First-principles data

According to r2SCAN on r2SCAN+rVV10 geometries, a surface W atom (bonded to 10 W, and to 2 C and Ru of the adsorbate; 0.1 Å above the adsorbate-free surface's top heavy atom) beside intact adsorbed (2,4-dimethylpentadienyl)(ethylcyclopentadienyl)ruthenium on bare (110)-oriented tungsten surface (coverage 0.88 × 10¹⁴ cm⁻²) (remark: partly dissociated, with a bond stretched by over 18%) has a Bader effective charge of tungsten in the ground state of 0.45 e and a Bader charge on core-ionised W, counting the hole's positive charge of -0.15 e.